r2SCAN gives hexagonal HfZrGe (space group P-62m, hexagonal) an electrons per atom (filled shells, Ge 4p) of 3.1 and a band centre from the Fermi level (filled shells, Ge 4p) of -2.85 eV.
r2SCAN shifted to the HSE06 gap predicts that monoclinic SrAlVO5 (space group C2/c, monoclinic) has a refractive index at 589 nm (at 34° from c) of 1.96, a refractive index at 589 nm (at 55° from a) of 2.04 and a refractive index at 589 nm (along b) of 2.09.
r2SCAN+U gives rhombohedral SmBiNi2O6 (space group R3, rhombohedral) (remark: 4f levels left out) an energy above hull of 41 meV/atom, a density of 7.86 g/cm³, a net moment without 4f moments of 0.00 μB per formula unit and a formation energy with spin-orbit coupling of -1.779 eV/atom.
r2SCAN gives ScNi4Ge2 (space group P42/mnm) a resistivity times mean free path along worst axis of 15.7 ×10⁻¹⁶ Ω m².
r2SCAN gives monoclinic Sr2Bi2O5 (space group P21/m, monoclinic) a mean Bader charge (Sr) of 1.63 e, a mean Bader charge (Bi) of 1.65 e and a mean Bader charge (O) of -1.31 e.
r2SCAN gives triclinic Ca2AgHgF8 (space group P-1, triclinic) an electron density of states mass of 28 m_e, an effective density of conduction states at 300 K of 3.7e+21 per cm³, a distance to the next conduction band of its spin of 1.86 eV, a hole mass of 24 m_e, a hole density of states mass of 15 m_e and an effective density of valence states at 300 K of 1.4e+21 per cm³.
r2SCAN+rVV10 predicts that orthorhombic CsLaCdSe3 (space group Cmcm, orthorhombic) has a mean electron effective mass of 0.31 electron masses.
r2SCAN predicts that hexagonal CuAs (space group P63/mmc, hexagonal) has a unscreened plasma energy of free electrons of 7.64 eV, a least unscreened plasma energy over polarisations of 7.41 eV, a lowest plasmon of 17.69 eV, a plasmonic quality −ε1/ε2 at 633 nm of 1.4, a sunlight absorbed by an opaque piece of 18 % and a daylight through a 10 nm film of 22 %.
r2SCAN predicts that Mg14HfZr (space group Pm) has a resistivity times mean free path along worst axis of 22.8 ×10⁻¹⁶ Ω m².
r2SCAN predicts that monoclinic Er2CoSi2 (space group C2/m, monoclinic) has a colour CIELAB (L*) of 72, a colour CIELAB (a*) of 0.00, a colour CIELAB (b*) of 2 and a colour CIELAB (C*) of 2.
r2SCAN+rVV10 shifted to the HSE06 gap gives triclinic C12H15ClN2OS (space group P-1, triclinic) a refractive index at 589 nm (at 37° from b) of 1.66, a refractive index at 589 nm (at 35° from a) of 1.76 and a refractive index at 589 nm (at 27° from c) of 1.85.
r2SCAN gives tetragonal Ti2CrMn5B2 (space group P4/mbm, tetragonal) a bulk modulus of 135 GPa.